First-principles data

In-Ga-O in the amorphous phase (In:Ga at. ratio 1:5), Ga atom (neighbours O at 1.76, 1.83 and 1.92 Å; H at 1.67 Å; nearest metal Ga at 3.07 Å; 1.67 Å from the defect) at an O vacancy holding one H (charge +1; as H on metal; the missing O was bonded to 1 In and 2 Ga; nearest metals Ga at 1.6 Å, Ga at 2.0 Å, In at 2.5 Å, Ga at 3.3 Å and Ga at 3.6 Å) by HSE06 on r2SCAN geometries (remark: such values missed their lab check; a learned potential made the glass) -> ⁷¹Ga quadrupolar coupling constant C_Q -21.8 MHz, ηQ 0.47
Ga-Zn-O in the amorphous phase (Ga:Zn at. ratio 5:1), Ga atom (bonded to 4 O; 3.00 Å from the defect) at an O vacancy (charge +2; the missing O was bonded to 3 Ga; nearest metals Ga at 2.3 Å, Ga at 2.3 Å, Ga at 2.9 Å, Ga at 3.0 Å and Zn at 3.3 Å) by LAK on r2SCAN geometries (remark: such values missed their lab check; a learned potential made the glass; includes a lasting rearrangement of the glass) -> ⁷¹Ga quadrupolar coupling constant C_Q -15.9 MHz
In-Ga-O in the amorphous phase (In:Ga at. ratio 1:2), Ga atom (bonded to 5 O; 3.50 Å from the defect) at interstitial H (charge -1; as H on metal; nearest metals Ga at 1.7 Å, In at 1.9 Å, In at 2.4 Å, Ga at 2.9 Å and Ga at 3.4 Å) by LAK on r2SCAN geometries (remark: such values missed their lab check; a learned potential made the glass; usually not the lowest form at this charge) -> ⁷¹Ga quadrupolar coupling constant C_Q 13.2 MHz